Formula  Symmetry  Case  Functional  Calculated energy band gap [eV]
Pd2CuSn4  R-3m  +1.6% biaxial strain in the (10-10) plane, other dimensions held  HSE12  0.00
AlV3Ta2  R-3m, No. 166  -  HSE06  0.00
Al3Ga2InSe3S3  P31m, No. 157  -  TPSSh  2.17
Mo3CrZrHf  R3m, No. 160  -  HSE06  0.00